1. reaction W((CH3)3CN)2(N(CH3)2)2(g) + 6 H2O2(g) → W(s) + 12 CO(g) + 21 H2(g) + 2 N2(g): RPBE//rev-vdW-DF2 (remark: this method missed its lab check, putting depositions too far uphill) reaction energy (electronic) 2.28 eV, ΔrG at 200 °C, pi = 1 bar for every gas -20.53 eV, ΔrG at 300 °C, pi = 1 bar for every gas -24.25 eV, ΔrG at 400 °C, pi = 1 bar for every gas -27.99 eV
2. reaction 3 MoH2Cp2(g) + SiCl4(g) + 14 H2(g) → Mo3Si(s) + 15 C2H4(g) + 4 HCl(g): rev-vdW-DF2 (remark: this method missed its lab check, putting depositions too far uphill) reaction energy (electronic) 1.66 eV, ΔrG at 200 °C, pi = 1 bar for every gas 0.27 eV, ΔrG at 300 °C, pi = 1 bar for every gas -0.42 eV, ΔrG at 400 °C, pi = 1 bar for every gas -1.05 eV
3. conversion of RuF5(g) + 5/6 Al(CH3)3(g) into Ru(s) + 5/6 AlF3(g) + 5/2 CH3F(g): RPBE//rev-vdW-DF2 (remark: this method missed its lab check, putting depositions too far uphill) reaction energy (electronic) -5.82 eV, ΔrG at 200 °C, pi = 1 bar for every gas -6.38 eV, ΔrG at 300 °C, pi = 1 bar for every gas -6.52 eV, ΔrG at 400 °C, pi = 1 bar for every gas -6.64 eV
4. reaction HfCpCl3(g) + 5/9 Si3H8(g) → HfSi(s) + 5/9 CpH(g) + 2/3 SiCl2(g) + 10/9 C2H4(g) + 5/3 HCl(g): optB88-vdW//rev-vdW-DF2 (remark: this method missed its lab check, putting depositions too far uphill) reaction energy (electronic) 3.80 eV, ΔrG at 200 °C, pi = 1 bar for every gas 2.33 eV, ΔrG at 300 °C, pi = 1 bar for every gas 2.02 eV, ΔrG at 400 °C, pi = 1 bar for every gas 1.71 eV
5. the reaction 2 HfSi(s) + Si2H6(g) → 2 HfSi2(s) + 3 H2(g): optB88-vdW//rev-vdW-DF2 (remark: not checked against measurements) reaction energy (electronic) -0.46 eV, ΔrG at 200 °C, pi = 1 bar for every gas -1.47 eV, ΔrG at 300 °C, pi = 1 bar for every gas -1.65 eV, ΔrG at 400 °C, pi = 1 bar for every gas -1.84 eV
6. reaction 2 Al(CH3CH(CH2)CH3)3(g) + Cu(acac)2(g) → CuAl2(s) + 3/2 CH3CHCHC(CH3)O(g) + 6 CH3C(CH2)CH3(g) + 5/2 CO(g) + 4 H2(g), acac: acetylacetonate: rev-vdW-DF2 (remark: this method missed its lab check, putting depositions too far uphill) reaction energy (electronic) 6.77 eV, ΔrG at 200 °C, pi = 1 bar for every gas -2.42 eV, ΔrG at 300 °C, pi = 1 bar for every gas -4.06 eV, ΔrG at 400 °C, pi = 1 bar for every gas -5.70 eV
7. the reaction 4 Ti(CH3)Cl3(g) → Ti(s) + 3 TiCl4(g) + 4 CH3(g): optB88-vdW//rev-vdW-DF2 (remark: this method missed its lab check, putting depositions too far uphill) reaction energy (electronic) 7.15 eV, ΔrG at 200 °C, pi = 1 bar for every gas 5.08 eV, ΔrG at 300 °C, pi = 1 bar for every gas 4.70 eV, ΔrG at 400 °C, pi = 1 bar for every gas 4.34 eV
8. reaction Rh(MeCp)(chd)(g) + 33/2 O3(g) → Rh(s) + C6H6(g) + 6 CO2(g) + 33/2 O2(g) + 9/2 H2O(g), chd: 1,3-cyclohexadiene: optB88-vdW//rev-vdW-DF2 (remark: this method missed its lab check, putting depositions too far uphill) reaction energy (electronic) -57.44 eV, ΔrG at 200 °C, pi = 1 bar for every gas -64.46 eV, ΔrG at 300 °C, pi = 1 bar for every gas -65.98 eV, ΔrG at 400 °C, pi = 1 bar for every gas -67.46 eV
9. reaction Zr(CH3)2Cp2(g) + 2 SiHCl3(g) + 6 H2(g) → ZrSi2(s) + 6 C2H4(g) + 6 HCl(g): rev-vdW-DF2 (remark: this method missed its lab check, putting depositions too far uphill) reaction energy (electronic) 5.64 eV, ΔrG at 200 °C, pi = 1 bar for every gas 3.42 eV, ΔrG at 300 °C, pi = 1 bar for every gas 2.86 eV, ΔrG at 400 °C, pi = 1 bar for every gas 2.32 eV
10. reaction 1/2 [Cu(iPr-amd)]2(g) → Cu(s) + 1/2 HiPr-amd(g) + 1/2 CH3CH(CH3)NC(CH3)NC(CH3)CH3(g), HiPr-amd: N,N'-diisopropylacetamidine, iPr-amd: N,N'-diisopropylacetamidinate: RPBE//rev-vdW-DF2 (remark: this method missed its lab check, putting depositions too far uphill) reaction energy (electronic) -0.32 eV, ΔrG at 200 °C, pi = 1 bar for every gas -0.89 eV, ΔrG at 300 °C, pi = 1 bar for every gas -1.00 eV, ΔrG at 400 °C, pi = 1 bar for every gas -1.11 eV
11. reaction 2 Ti(C6H6)2(g) + 1/2 Si2Cl6(g) → TiSi(s) + TiCl3(g) + 2 C6H6(g) + 6 C2H2(g): RPBE//rev-vdW-DF2 (remark: this method missed its lab check, putting depositions too far uphill) reaction energy (electronic) 10.01 eV, ΔrG at 200 °C, pi = 1 bar for every gas 4.16 eV, ΔrG at 300 °C, pi = 1 bar for every gas 3.05 eV, ΔrG at 400 °C, pi = 1 bar for every gas 1.94 eV
12. the reaction TaH3Cp2(g) + Si2H6(g) → TaSi2(s) + 2 CpH(g) + 7/2 H2(g): optB88-vdW//rev-vdW-DF2 (remark: this method missed its lab check, putting depositions too far uphill) reaction energy (electronic) -0.40 eV, ΔrG at 200 °C, pi = 1 bar for every gas -2.49 eV, ΔrG at 300 °C, pi = 1 bar for every gas -2.92 eV, ΔrG at 400 °C, pi = 1 bar for every gas -3.34 eV
13. reaction 1/2 [RuCl2(CO)3]2(g) + 7 AlH3(N(CH3)3)(g) → RuAl6(s) + AlHCl2(g) + 7 N(CH3)3(g) + 3 CO(g) + 10 H2(g): RPBE//rev-vdW-DF2 (remark: this method missed its lab check, putting depositions too far uphill) reaction energy (electronic) -2.64 eV, ΔrG at 200 °C, pi = 1 bar for every gas -11.44 eV, ΔrG at 300 °C, pi = 1 bar for every gas -13.13 eV, ΔrG at 400 °C, pi = 1 bar for every gas -14.83 eV
14. the reaction Ni(iPr-dad)2(g) + Si2H6(g) → NiSi2(s) + 2 iPr-dad(g) + 3 H2(g), iPr-dad: 1,4-diisopropyl-1,4-diazabutadiene: rev-vdW-DF2 (remark: this method missed its lab check, putting depositions too far uphill) reaction energy (electronic) -0.71 eV, ΔrG at 200 °C, pi = 1 bar for every gas -2.86 eV, ΔrG at 300 °C, pi = 1 bar for every gas -3.26 eV, ΔrG at 400 °C, pi = 1 bar for every gas -3.67 eV
15. formation of solid Ti5Si4 via 5 TiI4(g) + 4 SiCl4(g) + 18 H2(g) → Ti5Si4(s) + 16 HCl(g) + 20 HI(g): rev-vdW-DF2 (remark: this method missed its lab check, putting depositions too far uphill) reaction energy (electronic) 27.04 eV, ΔrG at 200 °C, pi = 1 bar for every gas 19.84 eV, ΔrG at 300 °C, pi = 1 bar for every gas 18.45 eV, ΔrG at 400 °C, pi = 1 bar for every gas 17.07 eV
16. reaction 2 NiCp2(g) + 3 Al(CH3)3(g) + 13/2 H2(g) → Ni2Al3(s) + 4 CpH(g) + 9 CH4(g): r2SCAN+rVV10//rev-vdW-DF2 (remark: this method missed its lab check, putting depositions too far uphill) reaction energy (electronic) -10.76 eV, ΔrG at 200 °C, pi = 1 bar for every gas -9.89 eV, ΔrG at 300 °C, pi = 1 bar for every gas -9.93 eV, ΔrG at 400 °C, pi = 1 bar for every gas -9.92 eV
17. Ni(CO)4 (g) + 4 N2O (g) = Ni (s) + 4 CO2 (g) + 4 N2 (g): optB88-vdW//rev-vdW-DF2 (remark: this method missed its lab check, putting depositions too far uphill) reaction energy (electronic) -11.27 eV, ΔrG at 200 °C, pi = 1 bar for every gas -13.09 eV, ΔrG at 300 °C, pi = 1 bar for every gas -13.44 eV, ΔrG at 400 °C, pi = 1 bar for every gas -13.80 eV
18. the reaction Pt(CH3)3Cp(g) + (CH3)3CNH2(g) → Pt(s) + CH3C(CH2)NH2(g) + 9/2 C2H4(g): r2SCAN+rVV10//rev-vdW-DF2 (remark: this method missed its lab check, putting depositions too far uphill) reaction energy (electronic) 2.22 eV, ΔrG at 200 °C, pi = 1 bar for every gas -0.62 eV, ΔrG at 300 °C, pi = 1 bar for every gas -1.16 eV, ΔrG at 400 °C, pi = 1 bar for every gas -1.68 eV
19. reaction 2 MoCl4(g) + 8/3 NH3(g) → Mo2N(s) + 5/6 N2(g) + 8 HCl(g): rev-vdW-DF2 (remark: this method missed its lab check, putting depositions too far uphill) reaction energy (electronic) 2.04 eV, ΔrG at 200 °C, pi = 1 bar for every gas -1.01 eV, ΔrG at 300 °C, pi = 1 bar for every gas -1.48 eV, ΔrG at 400 °C, pi = 1 bar for every gas -1.96 eV
20. reaction Cu(hfac)(vtms)(g) + 2 Al(CH3)3(g) + 2 H2(g) → CuAl(s) + Al(hfac)(CH3)2(g) + vtms(g) + 4 CH4(g), hfac: hexafluoroacetylacetonate, vtms: vinyltrimethylsilane, SiC5H12: optB88-vdW//rev-vdW-DF2 (remark: this method missed its lab check, putting depositions too far uphill) reaction energy (electronic) -4.90 eV, ΔrG at 200 °C, pi = 1 bar for every gas -4.85 eV, ΔrG at 300 °C, pi = 1 bar for every gas -4.91 eV, ΔrG at 400 °C, pi = 1 bar for every gas -4.96 eV
21. HfCl4(g) + 2 SiH4(g) → HfSi2(s) + 2 H2(g) + 4 HCl(g): rev-vdW-DF2 (remark: this method missed its lab check, putting depositions too far uphill) reaction energy (electronic) 3.43 eV, ΔrG at 200 °C, pi = 1 bar for every gas 1.75 eV, ΔrG at 300 °C, pi = 1 bar for every gas 1.42 eV, ΔrG at 400 °C, pi = 1 bar for every gas 1.08 eV
22. the reaction 9 Cu(hfac)(vtms)(g) + 67 [Al(CH3)2Cl]2(g) + 117/2 H2(g) → Cu9Al4(s) + 63 AlH(CH3)2(g) + 67 Al(CH3)Cl2(g) + 9 vtms(g) + 18 C2H2(g) + 18 CO(g) + 66 CH3(g) + 54 HF(g), hfac: hexafluoroacetylacetonate, vtms: vinyltrimethylsilane, SiC5H12: optB88-vdW//rev-vdW-DF2 (remark: this method missed its lab check, putting depositions too far uphill) reaction energy (electronic) 279.28 eV, ΔrG at 200 °C, pi = 1 bar for every gas 132.72 eV, ΔrG at 300 °C, pi = 1 bar for every gas 104.94 eV, ΔrG at 400 °C, pi = 1 bar for every gas 77.44 eV
23. reaction 1/2 Co2(CO)8(g) + 2 O2(g) → Co(s) + 4 CO2(g): RPBE//rev-vdW-DF2 (remark: this method missed its lab check, putting depositions too far uphill) reaction energy (electronic) -9.58 eV, ΔrG at 200 °C, pi = 1 bar for every gas -10.19 eV, ΔrG at 300 °C, pi = 1 bar for every gas -10.33 eV, ΔrG at 400 °C, pi = 1 bar for every gas -10.47 eV
24. reaction Zr(N(CH3)2)3Cp(g) + 4 Al(C2H5)3(g) → ZrAl3(s) + Al(C2H5)2Cp(g) + 3 CH3NCH2(g) + 10 C2H4(g) + 13/2 H2(g): rev-vdW-DF2 (remark: this method missed its lab check, putting depositions too far uphill) reaction energy (electronic) 12.74 eV, ΔrG at 200 °C, pi = 1 bar for every gas 1.16 eV, ΔrG at 300 °C, pi = 1 bar for every gas -0.86 eV, ΔrG at 400 °C, pi = 1 bar for every gas -2.87 eV
25. the reaction TiF4(g) + 4 SiH3CH3(g) → TiSi2(s) + 2 SiF2(g) + 4 H2(g) + 4 CH4(g): r2SCAN+rVV10//rev-vdW-DF2 (remark: this method missed its lab check, putting depositions too far uphill) reaction energy (electronic) 1.16 eV, ΔrG at 200 °C, pi = 1 bar for every gas -1.51 eV, ΔrG at 300 °C, pi = 1 bar for every gas -2.05 eV, ΔrG at 400 °C, pi = 1 bar for every gas -2.60 eV
26. reaction Ru(acac)2(CO)2(g) + 4 Al(CH3)2Cl(g) + 2 H2(g) → RuAl2(s) + 2 Al(CH3)Cl2(g) + CH3CCC(CH3)O(g) + CH3CHO(g) + CH3CCH(g) + 2 CO(g) + 6 CH3(g) + 2 H2O(g), acac: acetylacetonate: optB88-vdW//rev-vdW-DF2 (remark: this method missed its lab check, putting depositions too far uphill) reaction energy (electronic) 15.17 eV, ΔrG at 200 °C, pi = 1 bar for every gas 8.65 eV, ΔrG at 300 °C, pi = 1 bar for every gas 7.42 eV, ΔrG at 400 °C, pi = 1 bar for every gas 6.21 eV
27. formation of CoSi2(s), 4 PF3(g) and 6 HCl(g) from CoH(PF3)4(g), Si2Cl6(g) and 5/2 H2(g): RPBE//rev-vdW-DF2 (remark: this method missed its lab check, putting depositions too far uphill) reaction energy (electronic) 4.19 eV, ΔrG at 200 °C, pi = 1 bar for every gas -0.17 eV, ΔrG at 300 °C, pi = 1 bar for every gas -1.01 eV, ΔrG at 400 °C, pi = 1 bar for every gas -1.83 eV
28. reaction Ni(CH2CHCH2)Cp(g) + 3 Al(CH3)3(g) → NiAl(s) + Al(CH3)2Cp(g) + Al(CH2CHCH2)(CH3)2(g) + 5 CH3(g): optB88-vdW//rev-vdW-DF2 (remark: this method missed its lab check, putting depositions too far uphill) reaction energy (electronic) 6.72 eV, ΔrG at 200 °C, pi = 1 bar for every gas 4.45 eV, ΔrG at 300 °C, pi = 1 bar for every gas 4.05 eV, ΔrG at 400 °C, pi = 1 bar for every gas 3.66 eV
29. reaction 12 ScSi(s) + Sc(Me-amd)3(g) → 7 ScH2(s) + 6 ScN(s) + 12 SiC(s) + 13/2 H2(g), Me-amd: N,N'-dimethylacetamidinate: RPBE//rev-vdW-DF2 (remark: this method missed its lab check, putting depositions too far uphill) reaction energy (electronic) -10.32 eV, ΔrG at 200 °C, pi = 1 bar for every gas -14.07 eV, ΔrG at 300 °C, pi = 1 bar for every gas -14.22 eV, ΔrG at 400 °C, pi = 1 bar for every gas -14.41 eV
30. reaction 13/5 Ti5Si3(s) + SiH2Cl2(g) → 11/5 Ti5Si4(s) + TiCl2(s) + TiH2(s): rev-vdW-DF2 (remark: not checked against measurements) reaction energy (electronic) -3.36 eV, ΔrG at 200 °C, pi = 1 bar for every gas -2.16 eV, ΔrG at 300 °C, pi = 1 bar for every gas -1.93 eV, ΔrG at 400 °C, pi = 1 bar for every gas -1.69 eV
31. 5 Ti(N(CH3)2)4 + 3 SiCl4 → Ti5Si3 + 20 CH3NCH2 + 4 H2 + 12 HCl (Ti5Si3 solid, all other species gaseous): r2SCAN+rVV10//rev-vdW-DF2 (remark: this method missed its lab check, putting depositions too far uphill) reaction energy (electronic) 39.19 eV, ΔrG at 200 °C, pi = 1 bar for every gas 16.53 eV, ΔrG at 300 °C, pi = 1 bar for every gas 12.51 eV, ΔrG at 400 °C, pi = 1 bar for every gas 8.47 eV
32. the reaction 151/5 CuAl(s) + Cu(hfac)(cod)(g) → 52/15 Cu9Al4(s) + 2/3 Al2O3(s) + 13/4 Al4C3(s) + 2 AlF3(s) + 13/4 CH4(g), cod: 1,5-cyclooctadiene, hfac: hexafluoroacetylacetonate: optB88-vdW//rev-vdW-DF2 (remark: this method missed its lab check, putting depositions too far uphill) reaction energy (electronic) -30.02 eV, ΔrG at 200 °C, pi = 1 bar for every gas -31.08 eV, ΔrG at 300 °C, pi = 1 bar for every gas -31.18 eV, ΔrG at 400 °C, pi = 1 bar for every gas -31.31 eV